Relaxed structures from a DFT study of the Zn vacancy at the perfect basal screw dislocation in ZnO (P63mc)

They can include metastable forms and reference structures, such as a clean host or a free molecule. Learned potentials proposed many of the starting structures, and made any amorphous part.

The defect in the dipole's cell (O288Zn287, charge +2, net moment 1.8 μB), relaxed in r2SCAN:
575
Lattice="16.8602 -15.5683 1.6174 16.7856 15.5684 -1.618 0 0 12.941" pbc="T T T"
O 23.56 7.493 -0.724
Zn 10.481 8.078 -0.649
O 12.347 7.464 -0.465
Zn 21.707 8.106 -0.49
O 21.712 10.084 -0.474
Zn 12.347 10.678 -0.481
O 21.717 4.903 -0.378
Zn 12.36 5.488 -0.393
O 17.963 7.482 -0.386
Zn 16.095 8.098 -0.379
O 16.093 10.074 -0.387
Zn 17.964 10.696 -0.383
O 16.108 4.878 -0.296
Zn 17.974 5.507 -0.292
O 17.953 12.673 -0.306
Zn 16.085 13.29 -0.3
O 12.342 2.269 -0.18
O 17.97 2.289 -0.113
Zn 16.104 2.906 -0.116
Zn 21.796 2.942 -0.145
O 16.156 -0.303 0.141
Zn 18.024 0.323 0.148
O 21.854 -0.241 0.246
Zn 12.387 0.308 0.197
O 26.474 2.167 0.177
O 3.926 2.277 0.206
Zn 30.086 2.897 0.173
O 18.013 -2.89 0.32
Zn 16.142 -2.278 0.305
O 12.393 -2.91 0.382
Zn 21.787 -2.213 0.434
O 10.543 -0.312 0.411
Zn 23.715 0.571 0.484
Zn 7.712 2.852 0.461
Zn 26.357 5.453 0.548
O 23.621 -2.898 0.647
Zn 10.532 -2.278 0.577
O 7.713 4.83 0.592
O 10.532 -5.501 0.662
Zn 23.618 -4.871 0.67
O 27.344 -5.51 0.946
Zn 24.511 8.046 0.922
Zn 6.796 -4.875 0.959
O 6.787 -2.891 1.004
Zn 27.336 -2.283 1.048
O 24.531 5.034 0.963
Zn 9.549 5.46 1.009
O 9.544 7.441 0.969
O 20.767 7.484 1.128
O 13.288 10.063 1.136
Zn 20.773 10.693 1.148
O 29.196 -2.915 1.233
Zn 4.925 -2.284 1.219
O 27.333 -0.327 1.223
O 13.303 4.867 1.224
Zn 20.777 5.511 1.241
O 15.157 7.473 1.237
Zn 13.289 8.087 1.153
Zn 18.902 8.102 1.233
O 18.902 10.079 1.234
Zn 15.154 10.693 1.23
Zn 6.779 0.339 1.288
O 9.488 2.235 1.256
O 18.91 4.889 1.329
Zn 15.168 5.498 1.32
O 15.142 12.669 1.314
Zn 18.898 13.29 1.313
O 4.934 -0.308 1.43
Zn 29.164 0.33 1.416
O 20.765 2.298 1.433
Zn 13.291 2.899 1.438
O 32.945 -0.305 1.479
Zn 1.17 0.316 1.489
O 15.157 2.28 1.499
Zn 18.908 2.916 1.502
O 15.173 -13.288 1.734
Zn 18.928 -12.661 1.747
O 13.341 -0.313 1.818
O 18.975 -0.297 1.764
Zn 15.203 0.311 1.753
Zn 20.85 0.344 1.837
O 29.085 2.286 1.768
Zn 4.875 2.904 1.826
O 18.942 -10.688 1.913
Zn 15.198 -10.071 1.908
O 15.202 -2.903 1.922
Zn 18.959 -2.271 1.934
Zn 27.133 2.879 1.857
O 13.335 -10.702 1.992
Zn 20.809 -10.07 2.003
O 15.199 -8.096 1.991
Zn 18.943 -7.473 2.006
O 18.948 -5.497 2.007
Zn 15.201 -4.879 2.002
O 20.819 -2.911 2.017
Zn 13.331 -2.285 1.996
Zn 9.549 0.321 2.018
O 20.81 -8.095 2.108
Zn 13.328 -7.482 2.076
O 13.337 -5.505 2.093
Zn 20.818 -4.885 2.09
O 24.594 -0.29 2.076
O 6.707 2.24 2.052
O 9.596 -8.115 2.237
O 9.574 -2.905 2.197
O 27.299 4.828 2.179
Zn 6.759 5.461 2.213
Zn 24.549 -7.499 2.305
O 24.553 -5.518 2.289
Zn 9.581 -4.885 2.279
Zn 24.555 -2.254 2.258
O 23.564 7.429 2.545
O 7.732 -5.526 2.571
Zn 26.404 -4.886 2.569
Zn 7.742 -2.262 2.627
O 10.507 4.844 2.628
Zn 23.586 5.409 2.582
Zn 10.484 8.071 2.586
O 26.389 -2.911 2.662
Zn 21.721 8.084 2.749
O 3.978 -2.897 2.835
Zn 26.331 0.347 2.845
Zn 12.362 5.485 2.842
O 12.35 7.461 2.77
O 17.963 7.481 2.85
O 16.093 10.074 2.846
O 21.717 10.065 2.76
Zn 12.347 10.683 2.754
Zn 30.134 -2.276 2.85
O 7.793 -0.289 2.863
Zn 10.486 2.882 2.874
O 16.104 4.876 2.939
O 21.706 4.874 2.862
Zn 17.97 5.508 2.945
Zn 16.094 8.098 2.855
Zn 17.964 10.696 2.853
O 17.954 12.672 2.928
Zn 16.086 13.29 2.932
O 30.133 -0.304 3.018
O 2.118 -0.304 3.102
Zn 3.985 0.325 3.055
Zn 31.997 0.318 3.096
O 23.334 2.062 3.078
O 12.343 2.268 3.055
O 17.962 2.285 3.12
Zn 16.095 2.905 3.118
Zn 21.654 2.91 3.092
O 17.983 -13.285 3.362
Zn 16.117 -12.663 3.35
O 16.147 -0.308 3.373
Zn 12.387 0.306 3.431
Zn 18.017 0.316 3.375
O 3.926 2.277 3.44
Zn 30.057 2.903 3.368
O 16.136 -10.692 3.526
Zn 18.001 -10.068 3.53
O 18.013 -2.899 3.55
Zn 16.142 -2.282 3.537
O 21.694 -0.382 3.477
O 21.75 -10.691 3.621
Zn 12.364 -10.096 3.601
O 18.004 -8.093 3.623
Zn 16.134 -7.474 3.61
O 16.142 -5.497 3.621
Zn 18.01 -4.876 3.622
O 12.391 -2.914 3.615
O 10.542 -0.314 3.644
O 26.288 2.245 3.571
O 12.383 -8.115 3.685
Zn 21.753 -7.484 3.726
O 21.753 -5.503 3.719
Zn 12.389 -4.889 3.706
Zn 21.731 -2.334 3.662
Zn 23.548 0.257 3.694
Zn 7.713 2.852 3.696
Zn 10.531 -2.28 3.808
O 7.714 4.831 3.828
Zn 26.352 5.45 3.798
O 23.61 -8.125 3.925
Zn 10.517 -7.494 3.864
O 10.528 -5.513 3.899
Zn 23.618 -4.884 3.906
O 23.608 -2.906 3.88
O 27.348 -5.518 4.182
Zn 6.796 -4.878 4.186
O 6.788 -2.896 4.237
O 24.52 4.821 4.238
Zn 9.55 5.459 4.245
O 9.544 7.44 4.206
Zn 24.509 8.064 4.153
Zn 27.339 -2.271 4.28
Zn 24.499 2.845 4.349
O 27.342 -0.309 4.442
O 20.767 7.477 4.366
Zn 13.289 8.086 4.387
O 13.289 10.063 4.369
Zn 20.776 10.688 4.379
O 29.2 -2.911 4.465
Zn 4.927 -2.284 4.454
Zn 6.78 0.34 4.523
O 9.49 2.234 4.491
O 13.304 4.865 4.461
Zn 20.774 5.505 4.482
O 15.158 7.473 4.473
Zn 18.904 8.099 4.469
O 18.903 10.076 4.468
Zn 15.156 10.69 4.465
O 15.15 12.665 4.548
Zn 18.9 13.288 4.547
Zn 29.187 0.314 4.647
O 18.903 4.887 4.565
Zn 15.168 5.497 4.557
O 4.935 -0.309 4.663
O 32.948 -0.304 4.706
Zn 1.173 0.317 4.722
O 15.158 2.279 4.739
O 20.7 2.27 4.722
Zn 13.29 2.897 4.675
Zn 18.864 2.919 4.756
O 15.152 -13.282 4.957
Zn 18.928 -12.66 4.978
O 18.928 -0.314 5.011
Zn 15.202 0.309 4.989
O 29.147 2.272 5.008
O 18.943 -10.686 5.147
Zn 15.185 -10.073 5.138
O 13.339 -0.314 5.052
Zn 20.793 0.32 5.073
Zn 4.876 2.906 5.06
O 13.322 -10.7 5.22
Zn 20.809 -10.068 5.238
O 15.195 -8.097 5.226
Zn 18.939 -7.477 5.241
O 18.94 -5.5 5.244
Zn 15.198 -4.881 5.236
O 15.202 -2.904 5.156
Zn 13.331 -2.286 5.229
Zn 18.939 -2.284 5.176
Zn 27.287 2.892 5.169
O 20.809 -8.092 5.346
Zn 13.324 -7.484 5.299
O 13.334 -5.507 5.324
Zn 20.811 -4.899 5.343
O 20.799 -2.923 5.295
O 24.605 -0.332 5.312
Zn 9.55 0.321 5.252
O 6.707 2.241 5.286
O 9.575 -2.903 5.431
O 27.317 4.853 5.424
Zn 6.761 5.462 5.449
O 9.579 -8.133 5.479
Zn 24.55 -7.498 5.542
O 24.554 -5.515 5.528
Zn 9.582 -4.882 5.511
Zn 24.561 -2.292 5.503
O 7.732 -5.519 5.804
Zn 26.411 -4.893 5.804
O 23.574 7.44 5.775
Zn 10.484 8.069 5.824
O 26.402 -2.919 5.893
Zn 7.742 -2.262 5.86
O 10.507 4.844 5.864
Zn 23.585 5.455 5.858
O 12.351 7.46 6.005
Zn 21.722 8.087 5.983
O 21.718 10.068 5.995
Zn 12.35 10.677 5.99
O 3.98 -2.902 6.068
Zn 30.141 -2.285 6.086
O 7.793 -0.289 6.097
Zn 26.361 0.332 6.073
O 23.537 2.238 6.121
Zn 10.487 2.882 6.111
O 21.715 4.872 6.093
Zn 12.362 5.484 6.079
O 17.964 7.481 6.086
Zn 16.096 8.096 6.091
O 16.095 10.072 6.081
Zn 17.966 10.693 6.087
O 16.104 4.877 6.176
Zn 17.97 5.508 6.186
O 17.959 12.669 6.163
Zn 16.09 13.286 6.168
O 2.12 -0.306 6.334
O 30.148 -0.314 6.253
Zn 3.986 0.325 6.288
Zn 32.01 0.313 6.33
O 12.344 2.269 6.293
Zn 21.712 2.895 6.295
O 17.949 2.283 6.381
Zn 16.086 2.907 6.363
O 17.981 -13.284 6.591
Zn 16.113 -12.662 6.568
O 16.136 -0.309 6.615
Zn 18.002 0.316 6.627
Zn 30.109 2.908 6.61
O 21.752 -0.313 6.698
Zn 12.389 0.306 6.668
O 3.928 2.277 6.672
O 16.133 -10.691 6.753
Zn 12.385 -10.074 6.838
Zn 18 -10.066 6.763
Zn 16.133 -7.472 6.842
O 12.394 -2.912 6.85
O 18.004 -2.9 6.799
Zn 16.134 -2.282 6.775
O 26.323 2.242 6.809
O 21.751 -10.688 6.855
O 12.387 -8.099 6.921
O 18.003 -8.091 6.862
O 16.139 -5.496 6.856
Zn 12.391 -4.888 6.939
Zn 18.007 -4.876 6.862
Zn 21.75 -2.283 6.898
O 10.543 -0.312 6.879
Zn 23.595 0.355 6.866
Zn 7.712 2.853 6.933
Zn 21.755 -7.486 6.966
O 21.755 -5.507 6.963
Zn 10.533 -2.278 7.042
Zn 26.374 5.478 7.047
Zn 10.518 -7.488 7.093
O 10.529 -5.508 7.13
Zn 23.617 -4.881 7.148
O 23.608 -2.904 7.127
O 7.713 4.831 7.064
O 23.612 -8.125 7.162
O 27.35 -5.52 7.421
Zn 6.795 -4.871 7.42
O 9.543 7.442 7.443
Zn 24.516 8.084 7.386
O 6.787 -2.89 7.471
Zn 27.349 -2.278 7.512
O 24.546 4.849 7.486
Zn 9.548 5.461 7.482
O 20.771 7.478 7.6
Zn 13.29 8.084 7.623
O 13.291 10.061 7.607
Zn 20.775 10.691 7.612
O 29.208 -2.917 7.702
Zn 4.925 -2.283 7.688
O 27.361 -0.315 7.67
O 9.489 2.235 7.726
Zn 24.558 2.873 7.662
O 13.304 4.867 7.698
Zn 20.782 5.503 7.71
O 15.158 7.472 7.709
Zn 18.907 8.099 7.704
O 18.904 10.076 7.704
Zn 15.158 10.688 7.701
Zn 6.779 0.34 7.758
O 18.912 4.883 7.799
Zn 15.169 5.497 7.795
O 15.153 12.663 7.785
Zn 18.898 13.288 7.784
O 4.933 -0.308 7.899
O 32.957 -0.309 7.943
Zn 29.205 0.311 7.878
O 20.767 2.284 7.937
Zn 13.291 2.898 7.915
Zn 1.18 0.315 7.957
O 15.158 2.281 7.984
Zn 18.91 2.912 7.984
O 15.188 -13.287 8.193
Zn 18.93 -12.658 8.207
O 18.955 -0.303 8.243
Zn 15.201 0.311 8.235
O 29.182 2.272 8.236
O 13.339 -0.313 8.291
Zn 20.821 0.332 8.313
Zn 4.873 2.904 8.295
O 18.944 -10.685 8.379
Zn 15.202 -10.065 8.373
O 15.203 -2.9 8.399
Zn 18.947 -2.276 8.411
Zn 27.333 2.907 8.397
O 13.337 -10.694 8.452
Zn 20.81 -10.065 8.474
O 15.2 -8.091 8.463
Zn 13.331 -7.473 8.534
Zn 18.944 -7.467 8.476
O 18.95 -5.489 8.481
Zn 15.203 -4.876 8.474
O 20.815 -2.894 8.527
Zn 13.33 -2.285 8.466
O 24.607 -0.282 8.521
Zn 9.55 0.321 8.488
O 6.705 2.241 8.521
O 20.81 -8.09 8.585
O 13.337 -5.498 8.559
Zn 20.818 -4.873 8.578
O 9.585 -8.111 8.716
Zn 9.587 -4.875 8.745
O 9.576 -2.896 8.665
Zn 24.562 -2.25 8.731
O 27.342 4.866 8.661
Zn 6.758 5.464 8.684
Zn 24.549 -7.493 8.781
O 24.553 -5.512 8.768
O 7.734 -5.502 9.038
Zn 26.408 -4.885 9.037
O 23.574 7.463 9.004
O 26.395 -2.91 9.12
Zn 7.743 -2.259 9.095
O 10.506 4.845 9.099
Zn 23.589 5.483 9.094
Zn 10.482 8.077 9.059
O 12.348 7.463 9.241
Zn 21.718 8.096 9.217
O 21.717 10.076 9.23
Zn 12.351 10.677 9.226
O 3.979 -2.899 9.303
Zn 30.145 -2.288 9.322
O 7.793 -0.286 9.332
Zn 26.377 0.347 9.287
O 23.563 2.264 9.322
Zn 10.484 2.882 9.347
O 21.723 4.889 9.329
Zn 12.36 5.487 9.314
O 17.964 7.479 9.319
Zn 16.096 8.096 9.327
O 16.094 10.073 9.319
Zn 17.965 10.695 9.322
O 16.11 4.875 9.411
Zn 17.976 5.505 9.417
O 17.955 12.672 9.4
Zn 16.086 13.288 9.407
O 30.159 -0.317 9.488
Zn 3.984 0.326 9.526
O 12.341 2.27 9.529
Zn 21.732 2.916 9.539
O 2.117 -0.306 9.575
Zn 32.02 0.312 9.564
O 17.982 2.288 9.612
Zn 16.112 2.903 9.597
O 18 -13.287 9.826
Zn 16.139 -12.658 9.804
Zn 30.147 2.918 9.833
O 16.157 -0.302 9.852
O 21.776 -0.286 9.939
Zn 12.387 0.308 9.905
Zn 18.027 0.32 9.866
O 3.927 2.277 9.91
O 16.144 -10.687 9.988
Zn 18.01 -10.06 9.998
O 18.016 -2.889 10.037
Zn 16.143 -2.277 10.013
O 26.336 2.259 10.003
O 21.75 -10.691 10.09
Zn 12.408 -10.061 10.073
O 18.009 -8.085 10.096
Zn 16.14 -7.466 10.078
O 16.147 -5.489 10.092
Zn 18.015 -4.866 10.099
O 12.393 -2.908 10.087
Zn 21.761 -2.258 10.136
O 10.542 -0.309 10.116
Zn 23.623 0.372 10.114
O 12.395 -8.089 10.155
Zn 21.755 -7.47 10.201
O 21.761 -5.489 10.198
Zn 12.396 -4.882 10.177
Zn 7.71 2.852 10.166
Zn 10.528 -7.475 10.33
Zn 10.533 -2.275 10.278
O 7.713 4.83 10.296
Zn 26.383 5.489 10.276
O 23.608 -8.123 10.397
O 10.533 -5.497 10.366
Zn 23.623 -4.855 10.383
O 23.622 -2.875 10.361
Zn 24.521 8.103 10.614
O 27.347 -5.51 10.657
Zn 6.793 -4.862 10.655
O 6.787 -2.882 10.706
Zn 27.346 -2.286 10.74
O 24.553 4.865 10.707
Zn 9.547 5.462 10.715
O 9.543 7.443 10.676
O 20.764 7.486 10.831
O 13.29 10.061 10.843
Zn 20.773 10.696 10.847
O 29.207 -2.917 10.938
Zn 4.923 -2.28 10.923
O 27.371 -0.324 10.88
Zn 24.589 2.894 10.909
O 13.305 4.868 10.932
Zn 20.779 5.513 10.942
O 15.158 7.472 10.943
Zn 13.29 8.085 10.859
Zn 18.901 8.103 10.937
O 18.902 10.08 10.939
Zn 15.155 10.691 10.936
Zn 6.779 0.339 10.994
O 9.486 2.235 10.962
O 18.914 4.886 11.035
Zn 15.17 5.496 11.026
O 15.143 12.667 11.022
Zn 18.897 13.29 11.019
O 4.933 -0.305 11.135
Zn 29.212 0.311 11.106
Zn 13.293 2.9 11.146
O 32.947 -0.307 11.19
Zn 1.172 0.315 11.196
O 15.16 2.282 11.209
O 20.803 2.307 11.185
Zn 18.935 2.915 11.223
O 15.215 -13.289 11.425
O 29.227 2.27 11.445
Zn 18.928 -12.661 11.451
O 13.342 -0.311 11.526
O 18.992 -0.288 11.482
Zn 15.204 0.313 11.464
Zn 4.873 2.903 11.532
O 18.943 -10.687 11.617
Zn 15.217 -10.061 11.61
O 15.203 -2.898 11.631
Zn 18.963 -2.263 11.649
Zn 20.864 0.352 11.574
Zn 27.384 2.901 11.584
O 13.353 -10.687 11.686
Zn 20.809 -10.067 11.707
O 15.207 -8.088 11.697
Zn 18.947 -7.461 11.713
O 18.96 -5.483 11.716
Zn 15.206 -4.874 11.709
Zn 13.331 -2.283 11.702
Zn 9.549 0.32 11.724
O 20.809 -8.093 11.813
Zn 13.337 -7.47 11.773
O 13.34 -5.496 11.796
Zn 20.826 -4.852 11.816
O 20.834 -2.871 11.768
O 24.603 -0.254 11.78
O 6.705 2.241 11.757
O 9.588 -8.101 11.947
O 9.576 -2.891 11.902
O 27.35 4.863 11.883
Zn 6.759 5.46 11.918
Zn 24.549 -7.491 12.012
O 24.555 -5.511 11.996
Zn 9.592 -4.868 11.983
Zn 24.551 -2.211 11.984
O 7.737 -5.486 12.272
Zn 26.403 -4.871 12.272
Zn 7.741 -2.262 12.334
O 10.506 4.845 12.333
Zn 23.581 5.505 12.308
O 26.39 -2.894 12.359
O 3.978 -2.894 12.538
Zn 26.399 0.314 12.506
O 23.583 2.294 12.485
Zn 30.134 -2.28 12.562
O 7.792 -0.287 12.569
Zn 10.485 2.882 12.58
O 30.13 -0.309 12.741
O 2.117 -0.305 12.811
Zn 3.984 0.325 12.762
Zn 31.996 0.313 12.807
O 17.99 -13.287 13.069
Zn 16.124 -12.663 13.06
O 16.14 -10.691 13.232
Zn 18.006 -10.064 13.235
O 21.749 -10.691 13.325
Zn 12.416 -10.065 13.309
O 18.007 -8.089 13.327
Zn 16.138 -7.468 13.318
O 16.146 -5.492 13.327
Zn 18.013 -4.867 13.331
O 12.398 -8.092 13.389
Zn 21.755 -7.486 13.43
O 21.763 -5.509 13.422
Zn 12.396 -4.885 13.414
O 23.612 -8.128 13.629
Zn 10.53 -7.479 13.567
